At the HSE06 level, C₅N₄ (I4̄3m) shows a computed smallest valence-to-conduction band separation at the same k-point of 8.32 eV, a mass density of 1.18 g/cm^3 and a signed distance to the hull of all other phases (positive above) of 774 meV atom⁻¹.
At the r²SCAN level, Ga₂SrAs₂O₇ (Pnma) shows a modulus of rigidity of 21 GPa and an elastic modulus of 56 GPa.
At the r²SCAN level, MgHg4Te5 (I-4m2) shows a mass density of 6.92 g/cm^3, a signed distance to the hull of all other phases (positive above) of 6 meV atom⁻¹ and a cohesive energy of the solid of 1.86 eV per atom.
At the r²SCAN level, Ti₄C₃N (R3̄m) shows a product λ⟨ω²⟩ of EPC constant and mean square phonon frequency in r2SCAN, with any SOC correction of 766 meV² and a logarithmic average phonon frequency ω_log of 46.1 meV.
At the Boltzmann equation in r²SCAN+rVV10 level, CuPt-ordered GaAlAs2 (R3m) shows an off-diagonal share of the lattice thermal conductivity at room temperature from r2SCAN Boltzmann transport of 0.16 %, a κ_L anisotropy (max/min) at room temperature from the r²SCAN phonon BTE of 1.17, a smallest eigenvalue of the κ_L tensor at room temperature (r2SCAN-BTE) of 39.67 W/(m·K), a mean relative phonon linewidth at room temperature (BTE, r2SCAN) of 0.33 % and a direction-averaged lattice thermal conductivity κ_L at room temperature from dispersion-corrected r2SCAN of 44.1 W/(m·K). As measured, Al0.5Ga0.5As (alloy, F-43m) has a thermal conductivity of 11 W/(m K) (alloy).
According to r²SCAN, D019 InNi₃ (remark: the magnetic order is undecided) has a magnetic moment per atom of 0.00 Bohr magnetons per atom.
According to r²SCAN+U, Bi25FeO40 (P23) has a V/N of 16.3 A^3/atom.
According to r²SCAN, Dy₂O₅C (Cmcm) (remark: 4f moments left out) has a magnetic moment per atom of 0.00 Bohr magnetons per atom.
According to r²SCAN+D4, tellurobismuthite (bismuth(III) telluride) has a mass density of 7.51 g/cm^3 and a signed distance to the hull of all other phases (positive above) of -64 meV atom⁻¹. Measurements on Bi2Te3 (R-3m) find a density of 7.7 g/cm³ (rhombohedral, 293 K).
At the PBEsol, with independent particles level, Zr₃Sc (Pm3̄m) (gap: HSE06, wavelength: 248, period: 100, width: 30, height: 150) shows a refractive index n of the film at 248 nm of 1.00 and an imaginary part of the film's refractive index at 248 nm of 2.66.
According to r²SCAN, with independent particles, Ni₄La₃As₄ (Immm) has an imaginary part of the film's refractive index at 193 nm of 2.21, a refractive index n of the film at 193 nm of 1.87 and a thickness for OD 3 at 193 nm of 48 nm.
At the PBEsol level, Ga₃Ti₅O (P6₃/mcm) shows a formation energy from the elements of -1.04 eV per atom.
At the Boltzmann equation in r²SCAN+U level, ordered inverse spinel manganese orthotitanate (remark: without scattering by spins) shows a κ_lat anisotropy (most conductive over least conductive direction) at room temperature calculated with r2SCAN+U of 1.05, a smallest principal value of the r2SCAN+U lattice thermal conductivity tensor at room temperature of 6.90 W/(m·K) and an average lattice thermal conductivity at room temperature from the Boltzmann transport equation with r2SCAN+U of 7.03 W/(m·K).
According to r²SCAN+U with independent particles and r²SCAN+U's gap, where absorption reaches 1 per μm, Fe2O2(TeO3) (P21/c) (gap: own, wavelength: 413, thickness: 200) (remark: by direct transitions alone, 0.13 eV above the indirect gap) has a threshold energy hν for an absorption coefficient of 1 per micron of 2.58 eV.
According to r²SCAN, Al₄Sc₁₀O₃ (I4/mmm) has a formation energy from the elements of -1.39 eV per atom.
At the r²SCAN level, the (010) surface of CuV2O6 (P-1) (remark: perhaps lowered by a distortion) shows a γ_surf of 0.58 J m⁻².
According to HSE06 with spin-orbit coupling, Cu2In2TeS3 (C2) has a HSE06+SOC band gap of 1.01 eV, a spin-orbit split-off energy Δ_SO (HSE06) of 0.173 eV, a spin splitting at the top of the valence band with the HSE06 hybrid functional of 21 meV, a linear spin-splitting coefficient at the valence band maximum (HSE06) of 0.64 eV Å, a Rashba contribution to the spin texture at the valence band edge (HSE06) of 63 % and a HSE06 share of the spin texture along one axis near the VBM of 94 %.
According to r²SCAN, Mg8V5O16 (C2/m) has a mass density of 4.06 g/cm^3, a signed distance to the hull of all other phases (positive above) of 77 meV atom⁻¹ and a cohesive energy of the solid of 5.61 eV per atom.
According to r²SCAN, GaPt₂Mg₄Ge (P6̄m2) has a median-to-maximum ratio of the plasma frequencies along the three principal axes of 1, a total solar absorptance of a smooth, flat surface of 45 %, a visible light transmission (VLT) at 10 nm film thickness of 28 %, a plasmonic figure of merit −ε′/ε″ at 633 nm of 0.00, a reflectivity at 633 nm of 56 % and a reflectance contrast between polarisations at 633 nm of 10 points.
At the r²SCAN level, RuCa₄O₆ (R3̄c) shows a V/N of 12.7 A^3/atom.
According to r²SCAN, CaDyScSe4 (Pnma) (remark: 4f moments left out) has a magnetic moment per atom of 0.00 Bohr magnetons per atom.
At the r²SCAN level, TbCuOS (P4/nmm) shows a modulus of rigidity of 45 GPa and an elastic modulus of 117 GPa.
According to Meep, on r²SCAN, MoNb₂B₂ (P4/mbm) has an image contrast of the mask's dense lines of 93.4 % and a mask-induced best-focus difference between two pitches of 6.7 nm.
At the TASK level, Al₂CaAs₂ (R3̄m) shows a computed E_g^dir − E_g (TASK) of 1.36 eV.
At the PBEsol level, NdPrSb₄ (C2/m) shows a f-electron excitation energy to the unoccupied bands in the Hubbard-I approximation of 4.0 eV.
At the r²SCAN level, PtHoGe (Pnma) shows a V/N of 19.0 A^3/atom.
At the PBEsol level, τ4-Al₃FeSi₂ (Pbcn) shows an electron-phonon resistivity at 300 K of 56.1 μΩ·cm.
According to r²SCAN, TiLaOSe₂ (C2/m) has a largest atomic magnetic moment of 0.73 μ_B, a saturation magnetisation μ_0M_s of 0.00 T and a magnetic energy difference ΔE = E_other − E_FM (lowest-energy other order) of -5 meV per magnetic atom.
According to r²SCAN, YMoN2 (Pnma) has a magnetic moment per atom of 0.00 Bohr magnetons per atom.
At the an independent-particle absorption spectrum (r²SCAN+rVV10, shifted to HSE06's gap) level, 3R beta-CuSCN (R3m) shows a computed absorption onset offset E_onset − E_g of 0.52 eV, a Δn at 589 nm of 0.714 and an index of refraction n for 589 nm light of 2.25.
According to r²SCAN, the AlZnTi₂ (1 1 0) surface (P4/mmm) has an E_vac − E_F of 3.96 eV.
According to DD-r²SCANH with spin-orbit coupling, MgZnGe2As4 (I-4) has a computed energy gap of 1.15 eV.